With DFT (r2SCAN), we obtain for La$_4$O (R-3m) an electronic DOS in a window of about ±0.4 eV centered on the Fermi energy of 1.069 states/eV per atom.
Calculations on the (010) surface of SiGeO4 (Cmmm) (12.3 Å film) with PBEsol+D3(BJ) yield a valence band maximum below the vacuum level of 7.8 eV.
Calculations on the ScNb$_2$Si$_2$(100) surface (P4/mbm) (slab thickness = 6.9 Å) with BEEF-vdW yield an electron work function of 4.1 eV.
Calculations on SnGe$_3$ (Pmm2) with PET-MAD-S 1.6 (machine-learned potential) yield a volume of 26 Å³/atom.
Calculations on a neutral single vacancy (V$_{I}$) (site 3 of 4) in I (C2) (vs. pure elements, 24 atoms/cell) with PBE0 (remark: doubtful: it includes the strain energy of another functional's geometry) yield a defect formation energy of 0.8 eV.
Calculations on MnFe$_3$Sn$_2$F$_{12}$ (C2) with DFT (PBEsol) (remark: doubtful: the cell and its end members may not have kept one structure) yield an alloy formation enthalpy from the P-31m parent compounds Mn$_2$SnF$_6$ and Fe$_2$SnF$_6$ of 10.33 meV/atom.
Calculations on VHf$_2$TaC$_4$ (R-3m) with hybrid DFT (HSE06) yield an electronic DOS in a window of about ±0.4 eV centered on the Fermi energy of 0.252 states/eV per atom.
With hybrid DFT (HSE06), we obtain for the MgSc$_3$Pd$_2$(110) surface (P4/mmm) (slab thickness = 4.7 Å) (remark: doubtful: it includes the strain energy of another functional's geometry) a surface energy γ of 1.2 J/m2.
With DD-r2SCANH, we obtain for a Co-for-Zn substitution (Co$_{Zn}$) (site 2 of 5) in ZnS (Cm) (1-in-15 replacement) a calculated maximum gap around the Fermi energy of 3.794 eV, a calculated gap between the highest occupied and lowest unoccupied levels of 3.794 eV, a net spin magnetic moment per cell of 3 Bohr magnetons and a maximum local spin moment of 2.617 Bohr magnetons. When undoped ZnS (phase not stated) is measured, the band gap is 3.54 eV (298 K).
With SevenNet-0 (machine-learned potential), we obtain for ScInGaAlO$_6$ (R3) a formation energy from the elements of -2.4 eV per atom.
Calculations on MgCd$_3$S$_3$Se (Pmmm) with MACE-MPA-0 (machine-learned potential) yield a formation energy from the elements of -0.7 eV per atom.
With DFT-LDA, we obtain for V$_3$Rh$_2$Pt (P4/mmm) (remark: doubtful: it includes the strain energy of another functional's geometry) a formation energy from the elements of -0.4 eV per atom.
Calculations on the (100) facet of tetragonal uranium rhodium germanide (URh₂Ge₂) (P4/nmm, tetragonal) (slab thickness = 4.1 Å) with hybrid DFT (HSE06) (remark: not the ground state) yield a calculated band gap of 0.0 eV. In experiments on bulk URh2Ge2 (phase not stated), the band gap is 0 eV (a metal, no gap).
Calculations on the IrPTe(001) surface (P2$_1$/c) (slab thickness = 12.1 Å) with N12-SX yield a calculated direct gap E$_g$,dir of 0.760 eV.
With DFT (r2SCAN), we obtain for V$_{15}$Ru (Pm-3m) a lattice parameter a of 5.959 Å.
Calculations on CoMnVS$_4$ (Cm) with DFT (PBEsol) yield a bulk modulus K of 130 GPa.